First-principles data

third transition state in the aqueous cleavage of the Ge-H bond of GeH(SiH3)(OH)-H (a cluster model of SiGe) by F⁻, 3 further explicit waters, etchant at 1 mol/L, associative path; at this point: H transfer; ωB97M-V/SMD//B3LYP-D4; charge of the central Ge in Knizia's intrinsic atomic orbital scheme: 1.03 e; partial charge on the leaving hydrogen from intrinsic atomic orbital analysis: -0.39 e
CH3C(C)CH on Si-terminated TaSi2(10-12); optB88-vdW//rev-vdW-DF2 (remark: the same calculation in rev-vdW-DF2 missed its lab check); formation energy (reference species: CH4(g), H2(g)): 2.94 eV
a-Al2O3 (7.2 OH/nm²), reaction [C2H3O2]* + Mo(CO)6 → [C2H3O2]Mo(CO)5* + CO at a full inhibitor layer of acetic acid (bound by AcOH + OH* → C2H3O2* + H2O; 5.4 per nm²), 1.11 nm² slab cell, gas phase at 10 Pa; transition-state theory on rev-vdW-DF2//r2SCAN+rVV10 (remark: not checked against measurements; one patch of a glass that a learned potential made; the reference layer relaxed to a lower form; the slab has a lower form; with estimated vibrations); Arrhenius activation energy at 250 °C, relative to the adsorbed state: 1.30 eV; log10[k(250 °C)/s⁻¹] for the adsorbed precursor state reacting: 0.5; log10 k_r (reverse reaction, k_r in s⁻¹) at 250 °C: 6.8; log10 of the reactive sticking probability at 250 °C: -13.1
SiH2OC(CH3)(CHC(CH3)(O)) adsorbed on Si-terminated MnP-type RhSi(011) (axes b < a < c); r2SCAN+rVV10//rev-vdW-DF2 (remark: the same calculation in rev-vdW-DF2 missed its lab check); reaction energy of formation from gaseous CH4, H2O, SiH4 and H2: 2.29 eV
hafnium substituting for molybdenum next to one hydrogen adatom in free-standing monolayer 2H-MoS2; HSE06 (remark: the same atoms are lower as another defect; such values missed their lab check); trap level E_t − E_v (+1/0): -0.03 eV; trap depth E_c − E_t (+1/0): 2.26 eV; ε(+1/0) − E_vac: -6.41 eV; trap level E_t − E_v (0/−1): 0.89 eV; trap depth E_c − E_t (0/−1): 1.33 eV; ε(0/-1) − E_vac: -5.48 eV
zinc-blende GeSi, Ni_Si; r2SCAN with HSE06 band edges (remark: less sure for a partly filled d or f shell; a charge may not be stable; this method missed its lab check); trap level E_t − E_v (−1/−2): 1.04 eV; trap depth E_c − E_t (−1/−2): 0.05 eV
pristine Mo(110), reaction HfCl4 → HfCl4* (between the inhibitors) at a full inhibitor layer of (dimethylamino)trimethylsilane (bound by SiMe3(NMe2) → SiC5H14N* + ½ H2; 2.0 per nm²), 1.54 nm² slab cell, gas phase at 10 Pa; transition-state theory on r2SCAN+rVV10 (remark: not checked against measurements; from a constrained structure, not a true saddle; the inhibitors move aside, over an unknown barrier; the top may be a constrained point on the way into the layer; with estimated vibrations); log10 of the site-normalised net rate (s⁻¹) at 150 °C, parallel reactions not considered: 0.8; log10 of the site-normalised net rate (s⁻¹) at 250 °C, parallel reactions not considered: 0.6; log10 of the site-normalised net rate (s⁻¹) at 350 °C, parallel reactions not considered: 0.3
an extra N atom in amorphous Ti42Si8N50, in one cell, at the highest saddle of the easiest endless path, with nearby atoms Ti 1.94, Si 2.01, Ti 2.06 Å away; r2SCAN (remark: a learned potential made the glass); N Bader charge: -1.62 e; approximate partial molar volume of nitrogen (per atom): 3.9 Å^3; displacement of the most displaced host atom (Ti): 0.34 angstrom
perovskite cell of 4 SrTiO3 units with 1 of its strontium atoms replaced by barium, (001) film at -3% biaxial strain, space group Cmm2, pseudocubic axes a ≤ b; LDA (remark: not checked against measurements; for one orientation of the dopants); unit-cell edge length a: 3.763 angstrom; lattice parameter b: 3.763 angstrom; lattice constant c: 4.017 angstrom; volume per formula unit: 56.88 Å^3; average bond angle at the anions bridging octahedra: 169.2 degrees
wurtzite Al0.67Sc0.33N with In on 16.7% of the cation sites, stress-free, one quasi-random Al24Sc16In8N48 cell; r2SCAN+rVV10 (remark: this method missed its lab check); in-plane optical dielectric constant (perpendicular to c): 5.31; high-frequency relative permittivity ε_∞ along c: 5.58
bare Ru(0001) surface, S atom (bonded to 4 F, and to 2 Ru of the surface) of intact adsorbed SF4, at a coverage of 0.99/nm²; r2SCAN on r2SCAN+rVV10 geometries (remark: at best metastable, as a reacted form is lower); Bader charge on S in the ground state: 1.70 e; q_Bader(S) with the core hole (hole charge included): 1.14 e; screening electrons gained by the adsorbate with the core hole (Bader count, which overstates charge transfer): 1.05
copper (Fm-3m, cubic), substitutional-interstitial F-H pair (F on the Cu site), 108-site cell, 2.40 Å separation, no common host neighbours, H with 5 Cu neighbours; r2SCAN; change in relaxation volume upon pair formation: 0.4 Å^3; largest shift in position of any host atom: 0.07 angstrom; Bader charge on F: -0.76 e; shortest F-Cu interatomic distance: 2.22 angstrom; displacement of F from the ideal lattice site: 0.59 angstrom; Bader charge on H: -0.27 e